Relaxed structures from a DFT study of cyclo[C(CH)CCCCH(O)] adsorbed on Ir(100)

They can include metastable forms and reference structures, such as a clean host or a free molecule. Learned potentials proposed many of the starting structures, and made any amorphous part.

A slab (C6H2Ir80O), relaxed in rev-vdW-DF2 with the first 48 atoms held:
89
Lattice="10.9144 0 0 0 10.9144 0 0 0 25" pbc="T T F"
Ir 0 0 6
Ir 2.729 0 6
Ir 5.457 0 6
Ir 8.186 0 6
Ir 0 2.729 6
Ir 2.729 2.729 6
Ir 5.457 2.729 6
Ir 8.186 2.729 6
Ir 0 5.457 6
Ir 2.729 5.457 6
Ir 5.457 5.457 6
Ir 8.186 5.457 6
Ir 0 8.186 6
Ir 2.729 8.186 6
Ir 5.457 8.186 6
Ir 8.186 8.186 6
Ir 1.364 1.364 7.929
Ir 4.093 1.364 7.929
Ir 6.822 1.364 7.929
Ir 9.55 1.364 7.929
Ir 1.364 4.093 7.929
Ir 4.093 4.093 7.929
Ir 6.822 4.093 7.929
Ir 9.55 4.093 7.929
Ir 1.364 6.822 7.929
Ir 4.093 6.822 7.929
Ir 6.822 6.822 7.929
Ir 9.55 6.822 7.929
Ir 1.364 9.55 7.929
Ir 4.093 9.55 7.929
Ir 6.822 9.55 7.929
Ir 9.55 9.55 7.929
Ir 0 0 9.859
Ir 2.729 0 9.859
Ir 5.457 0 9.859
Ir 8.186 0 9.859
Ir 0 2.729 9.859
Ir 2.729 2.729 9.859
Ir 5.457 2.729 9.859
Ir 8.186 2.729 9.859
Ir 0 5.457 9.859
Ir 2.729 5.457 9.859
Ir 5.457 5.457 9.859
Ir 8.186 5.457 9.859
Ir 0 8.186 9.859
Ir 2.729 8.186 9.859
Ir 5.457 8.186 9.859
Ir 8.186 8.186 9.859
Ir 1.364 1.362 11.815
Ir 4.092 1.379 11.804
Ir 6.824 1.381 11.803
Ir 9.553 1.353 11.816
Ir 1.359 4.094 11.841
Ir 4.091 4.115 11.823
Ir 9.544 4.081 11.834
Ir 1.395 6.787 11.776
Ir 9.515 6.775 11.773
Ir 1.391 9.579 11.795
Ir 4.094 9.561 11.816
Ir 6.821 9.56 11.816
Ir 9.535 9.565 11.803
Ir 6.842 4.14 11.857
Ir 6.833 6.847 11.857
Ir 4.078 6.852 11.864
Ir 10.895 8.084 13.475
Ir 2.745 0.046 13.642
Ir 5.456 0.031 13.632
Ir 8.167 0.041 13.644
Ir 0.003 2.67 13.64
Ir 2.744 2.725 13.642
Ir 5.455 2.737 13.637
Ir 8.178 2.721 13.643
Ir 0.036 5.353 13.741
Ir 5.435 5.472 13.659
Ir 8.131 5.498 13.748
Ir 5.46 8.224 13.66
Ir 2.743 5.493 13.762
Ir 2.766 8.29 13.777
Ir 8.173 8.275 13.776
Ir 10.907 10.913 13.771
C 10.873 9.305 15.133
C 1.183 8.377 15.18
C 9.691 8.355 15.2
C 1.407 5.795 15.306
O 9.559 5.829 15.344
C 0.697 7.053 15.523
C 10.099 7.05 15.921
H 1.376 5.055 16.118
H 9.867 7.026 16.999

A slab (C6H2Ir80O), relaxed in rev-vdW-DF2 with the first 48 atoms held:
89
Lattice="10.9144 0 0 0 10.9144 0 0 0 25" pbc="T T F"
Ir 0 0 6
Ir 2.729 0 6
Ir 5.457 0 6
Ir 8.186 0 6
Ir 0 2.729 6
Ir 2.729 2.729 6
Ir 5.457 2.729 6
Ir 8.186 2.729 6
Ir 0 5.457 6
Ir 2.729 5.457 6
Ir 5.457 5.457 6
Ir 8.186 5.457 6
Ir 0 8.186 6
Ir 2.729 8.186 6
Ir 5.457 8.186 6
Ir 8.186 8.186 6
Ir 1.364 1.364 7.929
Ir 4.093 1.364 7.929
Ir 6.822 1.364 7.929
Ir 9.55 1.364 7.929
Ir 1.364 4.093 7.929
Ir 4.093 4.093 7.929
Ir 6.822 4.093 7.929
Ir 9.55 4.093 7.929
Ir 1.364 6.822 7.929
Ir 4.093 6.822 7.929
Ir 6.822 6.822 7.929
Ir 9.55 6.822 7.929
Ir 1.364 9.55 7.929
Ir 4.093 9.55 7.929
Ir 6.822 9.55 7.929
Ir 9.55 9.55 7.929
Ir 0 0 9.859
Ir 2.729 0 9.859
Ir 5.457 0 9.859
Ir 8.186 0 9.859
Ir 0 2.729 9.859
Ir 2.729 2.729 9.859
Ir 5.457 2.729 9.859
Ir 8.186 2.729 9.859
Ir 0 5.457 9.859
Ir 2.729 5.457 9.859
Ir 5.457 5.457 9.859
Ir 8.186 5.457 9.859
Ir 0 8.186 9.859
Ir 2.729 8.186 9.859
Ir 5.457 8.186 9.859
Ir 8.186 8.186 9.859
Ir 1.325 1.374 11.761
Ir 4.113 1.391 11.801
Ir 6.817 1.362 11.82
Ir 9.55 1.36 11.827
Ir 4.092 4.082 11.836
Ir 6.829 4.078 11.814
Ir 9.566 4.097 11.811
Ir 4.096 6.816 11.82
Ir 6.83 6.813 11.802
Ir 9.59 6.838 11.842
Ir 1.352 9.525 11.777
Ir 4.109 9.536 11.812
Ir 6.815 9.543 11.803
Ir 9.544 9.543 11.809
Ir 1.388 4.075 11.863
Ir 1.391 6.833 11.855
Ir 2.624 0.045 13.535
Ir 5.504 2.735 13.649
Ir 8.206 2.736 13.637
Ir 5.482 5.455 13.638
Ir 8.197 5.455 13.633
Ir 5.497 8.152 13.636
Ir 8.19 8.176 13.632
Ir 8.155 10.905 13.628
Ir 10.844 10.909 13.641
Ir 0.001 2.7 13.723
Ir 0.004 5.447 13.656
Ir 2.755 5.468 13.669
Ir 0.026 8.148 13.732
Ir 5.52 10.868 13.742
Ir 2.797 8.18 13.781
Ir 2.834 2.787 13.957
C 3.99 10.777 15.12
C 3.244 1.143 15.249
C 2.92 9.702 15.207
C 1.162 2.159 15.287
O 0.393 9.778 15.344
C 1.859 0.84 15.487
C 1.625 10.261 15.913
H 1.021 2.751 16.206
H 1.569 10.071 17
